With DFT (r2SCAN), we obtain for the (100) surface of Tb2O(SeO3)2 [P42/ncm] (another cut) (remark: may be polar) a γ_surf of 1.81 J m⁻². Calculations on the (102) face of ordered PtSe0.5S0.5 [P-4m2] with DFT (r2SCAN) (remark: may be polar) yield a γ_surf of 0.95 J m⁻². Calculations on the (010) face of Cu2CdBS3Br [Pmn21] with DFT (r2SCAN) yield a γ_surf of 0.24 J m⁻². Calculations on the (10-14) surface of Ba3Y4O9 [R-3c] with DFT (r2SCAN) yield a γ_surf of 0.95 J m⁻². Calculations on the (010) face of Pt2GeP2S [Pm] with DFT (r2SCAN) yield a γ_surf of 1.57 J m⁻². Calculations on the (001) surface of SbTe5 [P2/m] with r2SCAN+rVV10 yield a γ_surf of 0.47 J m⁻². With DFT (r2SCAN), we obtain for the (010) surface of CaB2C14 [Cmm2] (remark: may be polar) a γ_surf of 0.55 J m⁻². With DFT (PBEsol), we obtain for the (101) face of YZrRh [Pnma] a γ_surf of 1.41 J m⁻². Calculations on the (001) face of Rh2Ga9 [I4/m] with DFT (r2SCAN) yield a γ_surf of 0.57 J m⁻². With DFT (r2SCAN), we obtain for the (10-1) face of Ti2Ta2O9 [P2/m] a γ_surf of 0.84 J m⁻². With r2SCAN+rVV10, we obtain for the (001) face of Rb3Cu5Se5 [P4/nmm] a γ_surf of 0.12 J m⁻². Calculations on the (001) face of CsRu2P2 [I4/mmm] with DFT (r2SCAN) yield a γ_surf of 0.35 J m⁻². With DFT (r2SCAN), we obtain for the (100) face of SnAs2 [Pbam] a γ_surf of 0.06 J m⁻². With DFT (r2SCAN), we obtain for the (10-11) face of La3Ga3Al2SnO14 [P321] a γ_surf of 1.40 J m⁻². With DFT (r2SCAN), we obtain for the (211) face of bcc Mo a γ_surf of 3.13 J m⁻². In the lab, Mo (bcc, Im-3m) shows a mean surface energy of 2.2 J/m². Calculations on the (10-14) face of LaScTe2 [R-3m] with DFT (r2SCAN) yield a γ_surf of 0.37 J m⁻².